First-principles data

LaRhSi3 [I4mm], (100) surface, 8.5 Å film; PBEsol; WF 4.03 eV
tetragonal ordered Ge2.5Si0.5N4 [I-4, #82], V_Ge^0 center (site 1 of 2), 28-atom supercell, referenced to the pure elements; LDA (remark: doubtful: it includes the strain energy of another functional's geometry); formation enthalpy 8.74 eV
hexagonal BN (boron nitride) [P-6m2, #187], two-dimensional crystal, 5-layer-thick film; LDA; cleavage energy 0.16 J m-2
NaLiTaNbS6 [R3]; PBEsol; enthalpy of formation -0.93 eV per atom
rhombohedral MoAsF [R3m, #160], two-dimensional crystal, 2-layer-thick film; LDA (remark: doubtful); EA 5.35 eV
rhombohedral InTe (indium monotelluride) [R3m, #160], two-dimensional crystal, 2-layer-thick film; PBEsol+D3(BJ); ionization potential (IP) 5.03 eV
PbS, (001) film, about 15 Å thick; HSE06; theoretical band gap 1.11 eV
monoclinic ordered Mg0.5Zn0.5O [C2/m, #12], (010) surface, 4.5 Å slab; r2SCAN; ionization potential (IP) 4.54 eV
trigonal In3Sc2YN6 [P3m1, #156], V_Sc^0 center (site 1 of 2), 36-atom supercell, referenced to the pure elements; PBEsol; formation enthalpy 9.45 eV
NaLi5MnCl8 [Immm]; MACE-MPA-0 (machine-learned potential); bulk modulus B 29 GPa
monoclinic AlBAs2 [C2/m, #12], (110) surface, 3.5 Å slab; PBE; ionization potential (IP) 4.85 eV
trigonal VWHfC3 [P3m1, #156], (11-20) surface, 7.8 Å slab; PBEsol; WF 4.03 eV
trigonal MoTiC [P3m1, #156], (11-20) surface, 7.5 Å slab; PET-OMat-S (machine-learned potential); E_surf 2.99 J m-2
gamma-gallium selenide [R3m, #160], Se_Ga^0 center (site 1 of 2), 28-atom supercell at +2% equibiaxial strain parallel to (0001), Se-rich growth conditions; r2SCAN+rVV10 (remark: doubtful: it includes the strain energy of another functional's geometry); formation enthalpy 1.34 eV
tetragonal Fe2As (diiron arsenide) [P4/nmm, #129], (100) surface, 8.9 Å slab; PBEsol (remark: doubtful); spin polarization around the Fermi energy -30.49 %
orthorhombic ordered Cs0.5Rb0.5CuO2 [Amm2, #38], (010) surface, 10.2 Å slab; PBEsol; EA 3.02 eV